Within PBE0-D3(BJ)//ωB97X-D3(BJ), the vapor-phase elimination of atomic Cl from Al(SiH₃)Cl₂ to give Al(SiH₃)Cl (remark: not checked against measurements) is found to have a dissociation energy at 0 K of 4.86 eV.
Within PBE0-D3(BJ)//ωB97X-D3(BJ), the gas-phase dissociation Ta(NEt)F3 → TaF3 + NEt (remark: not checked against measurements) is found to have a dissociation energy at 0 K of 5.79 eV.
the vapor-phase elimination of atomic F from GeF(OH)₃ to give Ge(OH)₃ was studied in PBE0-D3(BJ)//ωB97X-D3(BJ) (remark: not checked against measurements), where its dissociation energy at 0 K equals 5.29 eV.
the gas-phase dissociation BMeI → BMe + I was studied in r2SCAN-D4//ωB97X-D3(BJ) (remark: not checked against measurements), where its dissociation energy at 0 K equals 2.93 eV.
Within PBE0-D3(BJ)//ωB97X-D3(BJ), the gas-phase dissociation acnac → CH3CCHC(O)CH3 + NMe (parent molecule: the neutral radical of the 4-methylamino-3-penten-2-onato ligand) (remark: not checked against measurements) is found to have a dissociation energy at 0 K of 4.01 eV.
Within r2SCAN-D4//ωB97X-D3(BJ), gas-phase Rh(OAc)₂ fragmentation yielding Rh(OAc) and OAc (remark: not checked against measurements) is found to have a dissociation energy at 0 K of 4.01 eV.
the vapor-phase elimination of atomic F from FeF₂ to give FeF was studied in r2SCAN-D4//ωB97X-D3(BJ) (remark: not checked against measurements; a ground state's spin is unsure), where its dissociation energy at 0 K equals 5.75 eV.
Within PBE0-D3(BJ)//ωB97X-D3(BJ), the gas-phase dissociation Ni(CO)3(NCMe) → Ni(CO)3 + MeCN (NCMe: acetonitrile) (remark: not checked against measurements) is found to have a dissociation energy at 0 K of 0.60 eV.